We ran DD-RSH-CAM on an Ag(i) center in diamond cubic Si (Fd-3m) and found that its distance from the Ag atom to its nearest neighbour, Si (charge +1) is 2.49 Å. When Ag on Ge's site in GeSi3 (P-4m2) (an ordered alloy) is calculated with HSE06 hybrid DFT, the distance from the Ag atom to its nearest neighbour, Si (charge +1) is 2.47 Å, the displacement of the Ag atom from the lattice site (charge +1) is 0.04 Å, the distance from the Ag atom to its nearest neighbour, Si (charge 0) is 2.44 Å, the displacement of the Ag atom from the lattice site (charge 0) is 0.01 Å, the distance from the Ag atom to its nearest neighbour, Si (charge -1) is 2.41 Å and the displacement of the Ag atom from the lattice site (charge -1) is 0.06 Å. We ran DD-RSH-CAM on interstitial Ag in β-MoSi2 (P6222) and found that its distance from the Ag atom to its nearest neighbour, Si (charge +1) is 2.19 Å and its distance from the Ag atom to its nearest neighbour, Si (charge -1) is 2.22 Å. When an Ag(C) center in zinc-blende SiC is calculated with r2SCAN meta-GGA, the distance from the Ag atom to its nearest neighbour, Si (charge +2) is 2.32 Å, the displacement of the Ag atom from the lattice site (charge +2) is 0.38 Å, the distance from the Ag atom to its nearest neighbour, Si (charge +1) is 2.33 Å and the displacement of the Ag atom from the lattice site (charge +1) is 0.44 Å.